## gas-phase dissociative ionization e⁻ + BMe(NMe3) → BMe⁺ + NMe3 + 2 e⁻
CCSD(T)//ωB97X-D3(BJ) results
remark: not checked against measurements
thermochemical threshold energy at 0 K: 9.42 eV

## the gas-phase dissociative ionization e⁻ + InBr3(C2H4) → InBr3 + C2H4⁺ + 2 e⁻
PBE0-D3(BJ)//ωB97X-D3(BJ) results
remark: not checked against measurements
thermochemical threshold energy at 0 K: 10.74 eV

## the gas-phase dissociative ionization e⁻ + Et2S2 → CH3CH2S⁺ (rearranged) + CH3CH2S + 2 e⁻, parent molecule: diethyl disulfide
r2SCAN-D4//ωB97X-D3(BJ) results
remark: not checked against measurements
thermochemical threshold energy at 0 K: 9.84 eV

## gas-phase negative ion formation via e⁻ + TiCl(NH2)3 → Ti(NH2)3 + Cl⁻
PBE0-D3(BJ)//ωB97X-D3(BJ) results
remark: not checked against measurements
thermochemical threshold energy at 0 K: 0.95 eV

## the gas-phase dissociative electron attachment e⁻ + SeOF4 → SeF4 + O⁻
B2GP-PLYP-D3(BJ)//ωB97X-D3(BJ) results
remark: not checked against measurements
thermochemical threshold energy at 0 K: 0.40 eV

## gas-phase dissociative ionization e⁻ + Zn(Me-amd)2 → Zn(Me-amd)⁺ + Me-amd + 2 e⁻, Me-amd: N,N'-dimethylacetamidinato
B2GP-PLYP-D3(BJ)//ωB97X-D3(BJ) results
remark: not checked against measurements
thermochemical threshold energy at 0 K: 10.33 eV

## gas-phase dissociative electron attachment e⁻ + IrMe(CO) → IrMe⁻ + CO
B2GP-PLYP-D3(BJ)//ωB97X-D3(BJ) results
remark: not checked against measurements; spin-contaminated
thermochemical threshold energy at 0 K: 1.46 eV

## gas-phase dissociative electron attachment e⁻ + InMeF(dmp) → InMeF + dmp⁻, dmp: 3-dimethylaminopropyl
r2SCAN-D4//ωB97X-D3(BJ) results
remark: not checked against measurements
thermochemical threshold energy at 0 K: 3.16 eV

## gas-phase dissociative electron attachment e⁻ + W(NtBu)2(NMe2)2 → W(NtBu)(NMe2)2⁻ + NtBu
B2GP-PLYP-D3(BJ)//ωB97X-D3(BJ) results
remark: not checked against measurements
thermochemical threshold energy at 0 K: 5.61 eV

## the gas-phase ion-pair formation e⁻ + TiCl3(OCH2CF3) → TiCl3⁻ + OCH2CF3⁺ (rearranged) + e⁻
r2SCAN-D4//ωB97X-D3(BJ) results
remark: not checked against measurements
thermochemical threshold energy at 0 K: 10.24 eV

## the gas-phase dissociative electron attachment e⁻ + ZrCl(NH2)2 → ZrCl(NH2)⁻ + NH2
r2SCAN-D4//ωB97X-D3(BJ) results
remark: not checked against measurements
thermochemical threshold energy at 0 K: 3.70 eV

## gas-phase dissociative ionization e⁻ + AlH3(PMe3) → AlH2(PMe3)⁺ + H + 2 e⁻
PBE0-D3(BJ)//ωB97X-D3(BJ) results
remark: not checked against measurements
thermochemical threshold energy at 0 K: 8.72 eV

## RuBr(CO)2⁺ formation from gas-phase RuBr2(CO)2 (e⁻ + RuBr2(CO)2 → RuBr(CO)2⁺ + Br + 2e⁻)
r2SCAN-D4//ωB97X-D3(BJ) results
remark: not checked against measurements
thermochemical threshold energy at 0 K: 11.34 eV

## gas-phase dissociative ionization e⁻ + AlMe(O2CH) → Al(O2CH) + CH3⁺ + 2 e⁻
CCSD(T)//ωB97X-D3(BJ) results
remark: not checked against measurements
thermochemical threshold energy at 0 K: 11.63 eV

## gas-phase dissociative ionization e⁻ + InMe3(thf) → InMe3⁺ + THF + 2 e⁻, thf: tetrahydrofuran
ωB97M-V//ωB97X-D3(BJ) results
remark: not checked against measurements
thermochemical threshold energy at 0 K: 8.67 eV

## the gas-phase dissociative electron attachment e⁻ + ZnMe(Me-amd) → ZnMe⁻ + Me-amd, Me-amd: N,N'-dimethylacetamidinato
ωB97M-V//ωB97X-D3(BJ) results
remark: not checked against measurements
thermochemical threshold energy at 0 K: 2.85 eV

## gas-phase DEA channel B(GeH3)Cl2 + e⁻ → BCl2⁻ + GeH3
ωB97M-V//ωB97X-D3(BJ) results
remark: not checked against measurements
thermochemical threshold energy at 0 K: 2.06 eV

## electron-induced dipolar dissociation of gaseous ZrF4(CO) into F⁻ and ZrF3(CO)⁺
PBE0-D3(BJ)//ωB97X-D3(BJ) results
remark: not checked against measurements
thermochemical threshold energy at 0 K: 10.26 eV

## the gas-phase ion-pair formation e⁻ + HfHCl2 → HfHCl⁺ + Cl⁻ + e⁻
r2SCAN-D4//ωB97X-D3(BJ) results
remark: not checked against measurements
thermochemical threshold energy at 0 K: 9.09 eV

## gas-phase dissociative ionization e⁻ + BMe3(PH3) → BMe3⁺ + PH3 + 2 e⁻
CCSD(T)//ωB97X-D3(BJ) results
remark: not checked against measurements
thermochemical threshold energy at 0 K: 10.01 eV

## gas-phase dissociative ionization e⁻ + AlMe(Me-amd) → Al(Me-amd) + CH3⁺ + 2 e⁻, Me-amd: N,N'-dimethylacetamidinato
CCSD(T)//ωB97X-D3(BJ) results
remark: not checked against measurements
thermochemical threshold energy at 0 K: 11.81 eV

## gas-phase ion-pair formation e⁻ + c-C3H6 → C3H5⁺ (SMILES [CH]1CC1) (rearranged) + H⁻ + e⁻, parent molecule: cyclopropane
ωB97M-V//ωB97X-D3(BJ) results
remark: not checked against measurements
thermochemical threshold energy at 0 K: 10.64 eV

## gas-phase dissociative electron attachment e⁻ + SiMe2(OH) → SiMe2 + OH⁻
CCSD(T)//ωB97X-D3(BJ) results
remark: not checked against measurements
thermochemical threshold energy at 0 K: 2.51 eV

## gas-phase dissociative electron attachment e⁻ + Si(OMe)3(OPh) → Si(OMe)2(OPh)⁻ + OCH3
B2GP-PLYP-D3(BJ)//ωB97X-D3(BJ) results
remark: not checked against measurements
thermochemical threshold energy at 0 K: 3.57 eV

## the gas-phase dissociative ionization e⁻ + SiCl2(OMe) → SiCl(OMe) + Cl⁺ + 2 e⁻
CCSD(T)//ωB97X-D3(BJ) results
remark: not checked against measurements
thermochemical threshold energy at 0 K: 15.53 eV

## SbCl2 + F⁺ + 2e⁻ channel in the electron ionization of gas-phase SbFCl2
CCSD(T)//ωB97X-D3(BJ) results
remark: not checked against measurements
thermochemical threshold energy at 0 K: 22.02 eV

## the gas-phase dissociative ionization e⁻ + SbCl2Br → SbClBr⁺ + Cl + 2 e⁻
ωB97M-V//ωB97X-D3(BJ) results
remark: not checked against measurements
thermochemical threshold energy at 0 K: 11.54 eV

## gas-phase dissociative ionization e⁻ + GeMe3(OiPr) → GeMe3⁺ + OiPr + 2 e⁻
r2SCAN-D4//ωB97X-D3(BJ) results
remark: not checked against measurements
thermochemical threshold energy at 0 K: 10.18 eV

## electron-attachment-induced fragmentation of vapor-phase Nb(SiH3)F4 into Nb(SiH3)F3⁻ and neutral F
ωB97M-V//ωB97X-D3(BJ) results
remark: not checked against measurements
thermochemical threshold energy at 0 K: 3.39 eV

## gas-phase DEA channel IrBr(CO)3 + e⁻ → IrBr(CO)2⁻ + CO
CCSD(T)//ωB97X-D3(BJ) results
remark: not checked against measurements
thermochemical threshold energy at 0 K: -0.70 eV

## gas-phase negative ion formation via e⁻ + ZrH3Cl → ZrH2Cl + H⁻
r2SCAN-D4//ωB97X-D3(BJ) results
remark: not checked against measurements; a structure keeps a stray imaginary mode
thermochemical threshold energy at 0 K: 2.30 eV

## reaction CF3CF=CHF(g) + e⁻ → CF3CFCF(g) + H⁺(g) + 2e⁻, parent molecule: (Z)-1,2,3,3,3-pentafluoropropene
r2SCAN-D4//ωB97X-D3(BJ) results
thermochemical threshold energy at 0 K: 18.32 eV